Simulation summary

AlSb (F-43m) with a substitutional silicon concentration of 1.1×10²¹ cm⁻³ (6.25% of the aluminum sublattice), ordered neutral dopants, r2SCAN+rVV10 lattice parameters of the pristine host, spin-orbit coupling neglected by HSE06 on r²SCAN geometries (remark: not checked against measurements; unreliable, as the coarse k-mesh may polarize the carriers falsely; its carriers are neither clearly free nor bound) => spin splitting of the valence band edge (minority minus majority) 0.004 eV